First-principles data

gaseous SiMe(OMe)2⁺, singlet, cation of: dimethoxo(methyl)silicon by ωB97X-D3(BJ) -> distance from central Si to ligand C 1.813 Å, distance from central Si to ligand O 1.565 Å, angle between the Si–C and Si–O bonds 118 deg, O–Si–O angle 124 deg
clean Cu(110) surface after uptake of 5.6 I atoms/nm², reaction HI(g) → I(surface) + 1/2 H2(g), 0.72 nm² supercell by r2SCAN+rVV10 (remark: this method missed its lab check) -> integral reaction energy at this coverage, averaged from zero coverage -2.22 eV
originally adsorbate-free NiSi(010) (space group setting Pnma, shortest cell edge b) after an uptake of 10.6 F atoms/nm², 1.13 nm² supercell by r2SCAN+rVV10 (remark: a rebuilt layer, which a real surface needn't reach; the starting surface has a lower form) -> mean net atomic charge (Bader) before modification, surface Ni that gains 1 added F neighbors -0.53 e, mean net atomic charge (Bader) after modification, surface Ni with 1 added F neighbours -0.30 e, ⟨d(Ni–Si)⟩ of the intact back bonds before modification for surface Ni bonded to 1 of the added F atoms 2.257 Å, mean interatomic distance along intact Ni–Si back bonds in the modified surface, for surface Ni binding 1 added F 2.245 Å
dual cation-doped m-Hf<sub>0.5</sub>Zr<sub>0.5</sub>O<sub>2</sub> (P21/c) with La on 6.25% and Sc on 6.25% of cation sites and charge-compensating vacancies on 3.12% of O sites, cell and ions relaxed to zero stress, single Hf<sub>14</sub>Zr<sub>14</sub>La<sub>2</sub>Sc<sub>2</sub>O<sub>62</sub> SQS cell by r²SCAN (remark: not checked against measurements) -> smallest of the three pseudocubic lattice parameters 5.174 Å, intermediate pseudocubic lattice parameter 5.221 Å, longest pseudocubic lattice constant 5.313 Å
reduced-density amorphous InGaZnO<sub>4</sub> (ρ = 5.53 g cm⁻³), O atom (bonded to 1 In, 1 Ga and 2 Zn; to 1 In, 1 Ga and 1 Zn without the defect; 2.58 Å from the defect) at an O vacancy (charge 0; the missing O was bonded to 1 In, 1 Ga and 1 Zn; nearest metals Ga at 1.6 Å, In at 1.8 Å, Zn at 1.9 Å, Zn at 3.1 Å and Zn at 3.1 Å) by LAK on r2SCAN geometries (remark: such values missed their lab check; a learned potential made the glass; includes a lasting rearrangement of the glass) -> C_Q(¹⁷O) 5.86 MHz
reactant complex of the gas-phase ligand exchange ScCp3 + AlH3 → ScHCp2 + AlH2Cp, singlet state by ωB97X-D3(BJ) -> Al-C internuclear distance for the bond formed in going from reactants to products 2.29 Å, Al-C Mayer bond order (bond formed by the reaction) 0.47
the bcc Mo(110) / 7.1 B atoms per nm² / bcc Mo(110) junction, listed from the bottom up, close-packed rows parallel by r²SCAN (remark: an idealized interface) -> ⟨q<sub>Bader</sub>⟩ of interlayer B -0.71 e, shortest boron-molybdenum distance 2.14 Å
hydroxylated ZrO<sub>2</sub>(-111) in the monoclinic phase, with 4.5 bridging OH/nm², tricarbonyl(trimethylenemethane)ruthenium adsorbed on a full inhibitor layer of butylphosphonic acid (bound by BuPO3H2 + OH* → PC4H10O3* + H2O; 4.5 per nm²), supercell area 1.33 nm², p<sub>gas</sub> = 10 Pa by transition-state theory on rev-vdW-DF2//r2SCAN+rVV10 (remark: not checked against measurements; the reference layer relaxed to a lower form; with estimated vibrations) -> log10(equilibrium coverage) of the molecularly adsorbed species at 250 °C, as a fraction of sites and with reactions neglected -9.6
(0001)-oriented β-Si<sub>3</sub>N<sub>4</sub> with 6.0 NH<sub>2</sub> and 6.0 NH surface species per nm², band of the symmetric Si-C stretch of CH3 bonded to Si (mixed with the rock of CH3 bonded to Si; 2 modes per cell) at the reacting site after the step N-H* + SiMe3(NMe2) → N-SiMe2(NMe2)* + CH4, 1.5 nm² surface cell by r2SCAN+rVV10 (remark: not checked against measurements; the product may have lower forms) -> infrared intensity I<sub>⊥</sub> (per cell, field perpendicular to the surface plane) 3.5 km/mol
scandium and tantalum co-doped HfO<sub>2</sub>, monoclinic P21/c polymorph, 12.5% and 12.5% of cation sites respectively, cell and ions relaxed to zero stress, single Hf<sub>24</sub>Sc<sub>4</sub>Ta<sub>4</sub>O<sub>64</sub> SQS cell by r2SCAN+rVV10 (remark: not checked against measurements) -> arithmetic mean of the Voigt and Reuss bulk moduli 186 GPa, Hill shear modulus, G<sub>H</sub> 102 GPa
Sn substituting for Al at the Σ5 (310)[001] symmetric tilt grain boundary in NiAl with the CsCl structure, one Al atom replaced by solute per 0.78 nm² of GB, 1.3 Å from the boundary plane by r²SCAN (remark: not checked against measurements) -> energy of the segregated solute minus that of the solute on a substitutional site in bulk NiAl -0.45 eV
bare TiN(100), reaction [C2H6N]* + Mo(PhEt)2 → [C2H6N]Mo(PhEt)* + PhEt (Mo(PhEt)2 = bis(ethylbenzene)molybdenum) at a full inhibitor layer of bis(dimethylamino)dimethylsilane (bound by SiMe2(NMe2)2 → SiC4H12N* + C2H6N*; 1.1 per nm²), 1.78 nm² cell, gas at 10 Pa by transition-state theory on optB88-vdW//r2SCAN+rVV10 (remark: not checked against measurements; from a constrained structure, not a true saddle; the true top may be higher; with estimated vibrations) -> log10 of the rate constant from the adsorbed state in s⁻¹ at 250 °C -7.3
N vacancy in a TiN(001)/amorphous Ta<sub>2</sub>O<sub>5</sub>/TiN(001) stack, 4.2 Å into the electrode, measured from interface 1, bonded to 6×Ti, 8.6×10¹³/cm² by PBEsol (remark: one site in one model; the oxide holds a little charge at the Fermi level; only its sign was checked against measurements) -> change in n-type Schottky barrier height, ΔSBH_n (positive with rising EWF) -0.01 eV
ferroelectric orthorhombic phase of HfO<sub>2</sub> with 25% Zr on cation sites, the dopants filling neighbouring cation layers perpendicular to [100] one after another, fully relaxed Hf<sub>24</sub>Zr<sub>8</sub>O<sub>64</sub> supercell by r2SCAN+rVV10 -> mean BEC of Zr 5.29 e, mean BEC of Hf 5.23 e, mean BEC of O -2.62 e
La-doped m-Hf<sub>0.75</sub>Zr<sub>0.25</sub>O<sub>2</sub> (P21/c), 6.25 cat% La, with 1.56% compensating O vacancies, cell and ions relaxed to zero stress, single Hf<sub>23</sub>Zr<sub>7</sub>La<sub>2</sub>O<sub>63</sub> SQS cell by PBEsol (remark: not checked against measurements) -> orientationally averaged ε<sub>∞</sub> 5.02
SiHF<sub>2</sub>* → SiF<sub>2</sub>* + H* on C49 TiSi<sub>2</sub>(021) (Si-terminated, a < c < b setting) by RPBE//rev-vdW-DF2 (remark: not checked against measurements) -> ΔE<sub>rxn</sub> (species adsorbed separately) -0.29 eV
gas-phase reaction IrF5 + H2 → IrHF4 + HF by PBE0-D3(BJ) -> absolute value of the TS imaginary frequency 1167 cm⁻¹, r<sub>TS</sub>(H-H, breaking) 1.023 Å, d(Ir-F) of the breaking bond in the transition state 2.012 Å, F-H distance of the forming bond at the TS 1.296 Å, Ir-H distance of the forming bond at the TS 1.729 Å
TiSi<sub>2</sub>O<sub>6</sub> in the amorphous state, reaction Ti-O + H2O → Ti-OH + H-O of one molecule with one Ti-O bond, for one 1.75 Å Ti–O bond chosen for its low-energy transition state, attacked Ti coordinated by 4 O, leaving O by 2 Ti, Ti–O–Ti angle 99° by r2SCAN on r2SCAN+rVV10 geometries (remark: not checked against measurements; a learned potential made the glass; other bonds change too; the search is unsure in glasses with a metal; counted from a lower form of the glass) -> relative energy ΔE of the reactant complex (free gas + empty glass = 0) -1.14 eV
splitting of chemisorbed SiHF<sub>3</sub> into adsorbed SiHF<sub>2</sub> and a fluorine adatom on Si-terminated TaSi<sub>2</sub>(10-12) by optB88-vdW//rev-vdW-DF2 (remark: the same calculation in rev-vdW-DF2 missed its lab check; a lower path, on which other bonds change too, may exist) -> activation barrier relative to the adsorbed reactant 0.86 eV, apparent activation energy relative to the gas-phase reactant 0.55 eV
Si dangling bond (backed by three O) with P in place of the Si near the interface of nitrided SiO2 on Si(001), at a depth of 5.9 Å in amorphous SiO<sub>2</sub> from interface 1 by r²SCAN (remark: one site in one model; shallow levels aren't counted) -> q for all E<sub>F</sub> within the Si band gap 0.00 e
P21/c phase of Hf<sub>0.5</sub>Zr<sub>0.5</sub>O<sub>2</sub>, epitaxially strained to the (001) plane of the polar phase at +3% biaxial strain, in its own lowest-energy orientation, single Hf<sub>16</sub>Zr<sub>16</sub>O<sub>64</sub> SQS by r2SCAN+rVV10 (remark: not checked against measurements) -> relative energy (polar Pca2_1 film = 0) -105.2 meV per formula unit
surface reaction CHNH<sub>2</sub>* → CNH<sub>2</sub>* + H* on the Si-terminated IrSi(011) surface (axes b < a < c) by rev-vdW-DF2 (remark: not checked against measurements) -> ΔE<sub>rxn</sub> (species adsorbed separately) 0.20 eV
free-standing (112) slab of tetragonal (P42/nmc) Hf<sub>0.5</sub>Zr<sub>0.5</sub>O<sub>2</sub> with 8 cation layers, Miller indices referred to a 3.6 × 3.6 × 5.2 Å cell, alternating Hf and Zr planes, 3 O adsorbed as peroxide per 37 Å² cell on each surface by r2SCAN+rVV10 (remark: not checked against measurements; it may have no barrier to the lower form; only metastable) -> interlayer separation Δz between cation planes 1 and 2 (plane 1 on the higher-vacuum-level side) 1.768 Å, interlayer separation Δz between cation planes 2 and 3 (plane 1 on the higher-vacuum-level side) 1.795 Å, interlayer separation Δz between cation planes 3 and 4 (plane 1 on the higher-vacuum-level side) 1.877 Å, interlayer separation Δz between cation planes 4 and 5 (plane 1 on the higher-vacuum-level side) 1.748 Å, interlayer separation Δz between cation planes 5 and 6 (plane 1 on the higher-vacuum-level side) 1.856 Å, interlayer separation Δz between cation planes 6 and 7 (plane 1 on the higher-vacuum-level side) 1.844 Å
amorphous Al<sub>2</sub>O<sub>3</sub> with 7.2×10¹⁴ OH/cm², reaction O-H* + Ru(EtCp)2 → O-Ru(EtCp)* + EtCpH (Ru(EtCp)2 = bis(ethylcyclopentadienyl)ruthenium) at a full inhibitor layer of acetic acid (bound by AcOH + OH* → C2H3O2* + H2O; 5.4 per nm²), less one molecule per cell,, supercell area 1.11 nm², p<sub>gas</sub> = 10 Pa by transition-state theory on HSE06-D3(BJ)//r2SCAN+rVV10 (remark: not checked against measurements; from a constrained structure, not a true saddle; one patch of a glass that a learned potential made; the reference layer relaxed to a lower form; the slab has a lower form; with estimated vibrations) -> log10(net TOF / s⁻¹) at 150 °C, without competing reactions -26.0, log10(net TOF / s⁻¹) at 250 °C, without competing reactions -21.5, log10(net TOF / s⁻¹) at 350 °C, without competing reactions -18.5
clean Cu(111) vs. SiOCH modelled as methylated a-SiO<sub>2</sub> with 2.8 Si-CH<sub>3</sub>/nm² and 1.4 OH/nm², initial uptake of bis(ethylcyclopentadienyl)ruthenium after the inhibitor methanethiol (100 Pa; a full layer wherever it stays), precursor pressure of 10 Pa by transition-state theory on rev-vdW-DF2//r2SCAN+rVV10 (no better than guessing on published processes) (remark: this method missed its lab check on sticking probabilities; first steps on ideal surfaces, not a film's selectivity; one patch of a glass that a learned potential made; the limits are for a further step that takes 1 s or no time; the slab may have a lower form; this approach missed its lab check on selectivity) -> lower bound on the base-10 logarithm of the uptake rate on Cu(111) relative to SiOCH at 150 °C -2.1, upper bound on log10 of the uptake-rate ratio, Cu(111) to SiOCH, at 150 °C 0.8
amorphous In-Ga oxide (In:Ga = 1:2), O atom (bonded to 3 Ga; to 1 In and 2 Ga without the defect; 3.06 Å from the defect) at an O vacancy (charge 0; the missing O was bonded to 1 In and 2 Ga; nearest metals Ga at 1.6 Å, Ga at 1.8 Å, In at 2.2 Å, Ga at 3.2 Å and Ga at 3.5 Å) by LAK on r2SCAN geometries (remark: such values missed their lab check; a learned potential made the glass) -> C_Q(¹⁷O) 5.05 MHz
clean GaN(0001) 2x2, Ga adatom model, reaction GeH4(g) → GeH3* + H* (dissociative adsorption; GeH3 goes to the Ga rest atom and H to the Ga adatom) at an adatom and the nearest rest atom (bare Ga and bare Ga), 1.05 nm² supercell by r2SCAN+rVV10 (remark: not checked against measurements) -> ΔE<sub>ads</sub> before reaction (negative if bound) -0.58 eV, reaction energy from separated reactants to product -1.70 eV
Pt adatom on a free-standing 1H-MoS<sub>2</sub> monolayer with two neighbouring V_S2 column vacancies, top and bottom S missing in each by HSE06+rVV10 on r2SCAN+rVV10 geometries (remark: the same calculation in r2SCAN+rVV10 missed its lab check) -> binding energy at the most stable site, relative to the free atom (positive = bound) 5.51 eV, E<sub>TS</sub> (through-sheet penetration, free atom = 0) -4.11 eV, ΔE at the most stable site, relative to an adatom on the defect-free sheet -2.63 eV, energy relative to an adatom on the pristine sheet at the transition state for passing through -1.22 eV
gaseous F2, name: fluorine by ωB97M-V//ωB97X-D3(BJ) -> F(2p) component of the excess-electron orbital of the anion at a strongly stretched geometry 99 %, root-mean-square radius of the extra electron's orbital in the much stretched anion 0.8 Å
amorphous SiO<sub>2</sub> slab carrying 4.1 F atoms per nm² of surface, etch step (*O)SiF3 + ClF3(g) → *OClF2 + SiF4(g) (ClF3 breaking the last Si-O back bond; once the site has reacted with 1 HF), at the Si atom initially coordinated to three F at 1.56, 1.57 and 1.57 Å and one O at 1.61 Å, breaking the 1.61 Å bond, 1.45 nm² supercell by r2SCAN+rVV10 (remark: one patch of a glass that a learned potential made; one site of one small amorphous model; the surface is metastable, as it has a lower form) -> Δμ<sub>⊥</sub> per cell (initial surface → TS, outward positive) 0.33 e Å
the reaction AlH(N(CH3)2)2* → AlH(N(CH3)2)* + N(CH3)2* on Al-terminated RuAl(100) by optB88-vdW//rev-vdW-DF2 (remark: this method puts whole depositions too far uphill) -> ΔE<sub>rxn</sub> (species adsorbed separately) 0.86 eV
amorphous In-Ga-O with In:Ga = 1:5, O atom (bonded to 1 In and 2 Ga at 1.85 to 2.13 Å) (the highest in coupling of 3 such), undefected host, quenched structure no. 2 by r2SCAN with semicore states (remark: such values missed their lab check; a learned potential made the glass) -> C_Q(¹⁷O) 5.86 MHz